Compound; Case; Functional; Remark; Energy relative to AcBbA BaAcB stacking [meV per unit cell]; Interlayer spacing between the facing atomic planes [Å]
a bilayer of α-In2Se3-type Al2Se3 (fourfold side down) on α-In2Se3-type Al2Se3 (fourfold side up) with its upper layer shifted 7/12 of the cell's long diagonal from AcBbA AcCbA stacking; sites lettered from the bottom, anions in capitals, AcBbA BaAcB is at 1/3; r²SCAN+rVV10; not checked against measurements; 7.30; 3.474